Ru2Al3 [I4/mmm], self-supporting film (orientation (001), thickness 2.86 nm), [110] transport at 300 K, 20 atomic layers, two Al-terminated surfaces with an as-cut outer Al–Ru interlayer distance of 1.26 Å; PBEsol + non-self-consistent spin-orbit coupling on rescaled r2SCAN geometries (remark: not checked against measurements); ballistic conductance per unit width 18.2 G₀/nm; ballistic conductance per unit area 0.493 ×10¹⁵ S/m²; ballistic G/A as a fraction of the bulk value 0.967; conductivity relative to bulk at the same constant relaxation time 1.03
AuAl2 [Fm-3m], self-supporting film (orientation (100), thickness 1.1 nm), thickness 7 atomic layers, two Al-terminated surfaces, T = 300 K, I ∥ [001]; RPBE on rescaled r2SCAN geometries (remark: not checked against measurements); ballistic conductance per unit width 11.4 G₀/nm; ballistic conductance per unit area 0.794 ×10¹⁵ S/m²; ballistic G/A as a fraction of the bulk value 1.09; conductivity relative to bulk at the same constant relaxation time 0.909
HfN [Fm-3m], self-supporting film (orientation (110), thickness 0.48 nm), 3-layer slab at 300 K, current in the [001] direction; PBEsol on rescaled r2SCAN geometries (remark: not checked against measurements); ballistic conductance per unit width 3.87 G₀/nm; ballistic conductance per unit area 0.631 ×10¹⁵ S/m²; ballistic G/A as a fraction of the bulk value 0.585; conductivity relative to bulk at the same constant relaxation time 0.238; majority-spin fraction of the ballistic conductance 51 %
OsSi [Pm-3m], self-supporting film (orientation (100), thickness 1.91 nm), thickness 13 atomic layers, two Si-terminated surfaces, T = 300 K, I ∥ [010]; r2SCAN (remark: not checked against measurements; magnetic here, unlike the bulk, perhaps spuriously; functionals differ widely on its moments; another spin state competes); G_ball/W (ΔEF = -0.2 eV) 13.7 G₀/nm; G_ball/W (ΔEF = -0.1 eV) 14.4 G₀/nm; G_ball/W (ΔEF = +0.1 eV) 11.7 G₀/nm; G_ball/W (ΔEF = +0.2 eV) 10.3 G₀/nm